Simulation summary

Compound  Case  Method  Net spin on all the Hf atoms [electrons]  Net spin on all the Li atoms [electrons]  Net spin on all the Lu atoms [electrons]  Net spin on all the O atoms [electrons]
monoclinic HfO2  interstitial Li atom adjacent to Lu substituting for Hf, q = +1, S = 1/2, approximately C1 symmetry  DD-PBE0 on HSE06 geometries  -0.04  0.00  0.00  1.04